Simulation summary

iridium monoboride(010) [Pnma] (7.7 Å thick film) was studied in r2SCAN meta-GGA, where its workfunction equals 4.99 eV.
Ga_Si in Ti2CSi [P6_3/mmc] (5.56% Ga-doped) was studied in HSE06 hybrid DFT, where its DOS within ~0.4 eV of E_F equals 0.287 states/eV per atom.
Within TASK, a (111)-oriented slab of Cs2ThI6 (thickness: approx. 14 Å, indexing: ordered cell) is found to have an electron affinity (EA) of 2.18 eV.
Within DFT (PBEsol), HfZr2Cr2N5 [C2/m] is found to have a DOS within ~0.4 eV of E_F of 0.380 states/eV per atom, a DOS spin polarization near E_F of -0.47 % and a maximum local spin moment of 2.204 μ_B.
Cu substituting for Mg (site 3 of 3) in Mg3Cd2Zn2O7 [Cm] (1 in 9) was studied in BLYP+U, where its total spin magnetic moment of the cell equals 1 μ_B and its maximum local spin moment equals 0.782 μ_B.
A (100)-oriented slab of ScAuAg (film thickness ~9 Å) was studied in DFT (PBEsol), where its calculated E_gap equals 0.00 eV.
Cd2ZnSe2Te [Cm] was studied in DFT (PBEsol), where its lattice parameter a equals 7.417 angstrom, its cell length b equals 4.289 angstrom, its lattice parameter c equals 10.63 angstrom, its crystallographic density D_x equals 5.657 g/cm^3, its ⟨d_NN⟩ equals 2.600 angstrom and its mean nearest-neighbour (NN) distance of selenium for a coordination number of 4 equals 2.605 angstrom.
Within DFT-LDA, Y2SeSTe [Imm2] is found to have a K_0 of 48 GPa.
Within r2SCAN+rVV10, Nb_Sn in SrLa2SnO6 [P2_1/c] (1 of 4 replaced) is found to have a total spin magnetic moment of the cell of 1 μ_B and a maximum local spin moment of 0.484 μ_B.
Within DFT (PBEsol), Ti3VN4 [Cmmm] is found to have an atomic volume of 9.1 Å³/atom.
In3Al2P4As [C2] was studied in HSE06 hybrid DFT (remark: doubtful: it includes the strain energy of another functional's geometry), where its ΔH_f equals -0.48 eV per atom.
S_Te (site 1 of 5) in MgCd5SeTe5 [Pm] (1 of 10 replaced) was studied in r2SCAN meta-GGA, where its energy of substitution equals -0.37 eV.